DFT results

We ran GGA-PBEsol on Zr2Ti2Fe2As3 [Imm2] and found that its magnetic moment is 0.27 μB per atom. We ran r2SCAN+D3(BJ) on HfVSnS6 [Cm] and found that its magnetic moment is 0.11 μB per atom. We ran GGA-PBEsol on SrNiPt3S5O3 [Cm] and found that its magnetic moment is 0.14 μB per atom. We ran DFT-LDA on RhCo6Pt [P-6m2] and found that its magnetic moment is 1.38 μB per atom. We ran PBEsol+SOC on MgSmPd4In2 [R-3m] and found that its magnetic moment is 0.70 μB per atom. When MnCo2Pd4Pt [Fmm2] is calculated with v2-sregTM, the magnetic moment is 1.21 μB per atom. When FeZn3O4 [Amm2] (spins parallel) is calculated with r²SCAN, the magnetic moment is 0.52 μB per atom. When Ni5LiP [P4/mmm] (+4.5% uniaxial strain parallel to [110]) is calculated with GGA-PBEsol, the magnetic moment is 0.04 μB per atom. When NbVS4 [C2/m] is calculated with vdW-DF2, the magnetic moment is 0.28 μB per atom. We ran r2SCAN+rVV10 on NbReS3Se [P3m1] and found that its magnetic moment is 0.16 μB per atom. When Na2NiCl5 [I4mm] is calculated with mTASK, the magnetic moment is 0.12 μB per atom. When Fe3Co2Al3 [R3m] (at a pressure of 3 GPa) is calculated with r²SCAN (remark: doubtful), the magnetic moment is 0.52 μB per atom. When FePt5 [C2/m] is calculated with MS-PBEl, the magnetic moment is 0.76 μB per atom. We ran GGA-PBEsol on MnRuPt2Ni2 [P2/m] and found that its magnetic moment is 0.00 μB per atom. When Rb2ReF6 [P-3m1] (on the lattice of K2ReF6) is calculated with AM05, the magnetic moment is 0.33 μB per atom. We ran DFT-LDA on MnFe2Pb3 [Cmmm] and found that its magnetic moment is 0.87 μB per atom.